- orthorhombic Sr<sub>2</sub>BN<sub>2</sub>F (Pnma, orthorhombic), point defect Na<sub>Sr</sub> (9-fold site), 1 in 16: r2SCAN (remark: doubtful: the moment doesn't fit the electron count, so bands are partly filled on this k-mesh) calculated max. energy gap near E<sub>F</sub> 3.006 eV, calculated ε(lowest unoccupied) − ε(highest occupied) 0.000 eV
- CsCl-type RhIn, point defect Zr<sub>In</sub>, 12.5% Zr: LDA density of states within about 0.4 eV of the Fermi energy 0.502 states/eV per atom
- triclinic AgIn<sub>6</sub>Au<sub>5</sub>Sn<sub>3</sub> (P1, triclinic), point defect Sn<sub>Au</sub><sup>×</sup> (next to 1 Ag, 6 In and 1 Sn), 30-atom cell, from the pure elements: HSE06 (remark: doubtful: it includes the strain energy of another functional's geometry) formation energy 1.12 eV
- orthorhombic Rb<sub>2</sub>AgTaS<sub>4</sub> (Fddd, orthorhombic): PET-OMAD-S (machine-learned potential) formation energy -1.05 eV/atom
- ordered In0.2Ga0.2Al0.6P(100) (Imm2), 5.9 Å film: HSE06 average distance from each atom to its closest neighbor 2.368 Å, vertical distance between the film's topmost and bottommost nuclei 4.482 Å, minimum interatomic distance 2.327 Å
- tetragonal HfTa<sub>2</sub>Mn<sub>3</sub>(110) slab (P4/mmm, tetragonal), 8.6 Å film: r2SCAN spin polarization near E<sub>F</sub> -49.53 %, highest spin magnetic moment among all atomic sites 3.051 μB
- monoclinic SrMg<sub>4</sub>O<sub>5</sub> (C2/m, monoclinic): MACE-MPA-0 (machine-learned potential) formation energy -2.71 eV/atom
- monoclinic Ga<sub>2</sub>Si<sub>2</sub>O<sub>7</sub>(010) slab (P2<sub>1</sub>/c, monoclinic), 4.7 Å film: HSE06 conduction band minimum below the vacuum level 4.28 eV
- Ni4AuS8 (F-43m), neutral S vacancy (3-fold site), 26-atom cell: r²SCAN+rVV10 density of states within about 0.4 eV of the Fermi energy 0.484 states/eV per atom
- Sb<sub>4</sub>Se<sub>3</sub>Te<sub>3</sub>, point defect Pb<sub>Sb</sub> (site 2 of 4) in a sheet, 1 in 8: HSE06 calculated max. energy gap near E<sub>F</sub> 0.777 eV, calculated ε(lowest unoccupied) − ε(highest occupied) 0.000 eV
- rhombohedral In<sub>5</sub>N<sub>3</sub>P<sub>2</sub> (R3m, rhombohedral): r²SCAN+D3(BJ)-ATM V/N 19.1 Å³ per atom
- monoclinic MgV<sub>2</sub>O<sub>6</sub> (C2/m, monoclinic), point defect Se<sub>V</sub>, 1 in 6: r2SCAN net spin magnetization integrated over the cell 1 μB, highest spin magnetic moment among all atomic sites 0.145 μB
- LiNbO3-type ZnGeO3 (R3c), Rh substituting for Ge, 25% Rh: PBEsol+DMFT maximum PM-phase persistent d-shell moment 0.780 μB, maximum equal-time d-shell moment 1.388 μB
- tetragonal Hf<sub>2</sub>CN (I4<sub>1</sub>/amd, tetragonal), point defect O<sub>N</sub>, 1 in 8: r2SCAN density of states within about 0.4 eV of the Fermi energy 0.213 states/eV per atom
- tetragonal Cs<sub>2</sub>MoOBr<sub>5</sub>(100) slab (I4mm, tetragonal), 7.5 Å film: LDA (remark: doubtful: it includes the strain energy of another functional's geometry) surface energy 0.13 J/m^2
- orthorhombic Cu<sub>4</sub>Hg<sub>2</sub>SnGeS<sub>8</sub> (Amm2, orthorhombic): r2SCAN density 5.553 g/cc, average distance from each atom to its closest neighbor 2.331 Å, length of lattice vector a 7.850 Å, b lattice parameter 7.848 Å, unit-cell edge length c 10.71 Å, mean interatomic distance between tin and its 4 nearest neighbouring atoms 2.423 Å
- Ba2Rh (P-3m1), neutral Ba vacancy (site 1 of 3), 36-atom cell: WC density of states within about 0.4 eV of the Fermi energy 0.587 states/eV per atom
- PdPb2 (I4/mcm), (100) surface, 10.3 Å film: r2SCAN (remark: doubtful) density of states within about 0.2 eV of the Fermi energy 0.609 states/eV per atom
- rhombohedral Ni<sub>3</sub>Ag<sub>3</sub>Sn<sub>2</sub> (R-3m, rhombohedral): PBEsol calculated band gap 0.00 eV
- tetragonal SrCuBi (P4/nmm, tetragonal), point defect La<sub>Sr</sub>, 1 in 8: WC density of states within about 0.4 eV of the Fermi energy 0.219 states/eV per atom
- monoclinic In<sub>2</sub>Cu<sub>2</sub>Hf<sub>2</sub>SeS<sub>5</sub> (Pm, monoclinic): PET-OMat-S (machine-learned potential) V/N 22.8 Å³ per atom
- keatite (SiO<sub>2</sub>), point defect F<sub>O</sub> (site 1 of 3), 1 in 24: r²SCAN+rVV10 (remark: doubtful: differences from other cells or methods may come from unequal k-meshes, smearings or other settings) highest spin magnetic moment among all atomic sites 0.282 μB
- orthorhombic Ta<sub>2</sub>SbO<sub>7</sub>F (Cmmm, orthorhombic): LDA (remark: doubtful) harmonic average of the effective mass of holes over crystal directions 2.207 m_0
- In3Al2NP4 (Cm): r²SCAN+D3(BJ) calculated max. energy gap near E<sub>F</sub> 0.489 eV, calculated ε(lowest unoccupied) − ε(highest occupied) 0.489 eV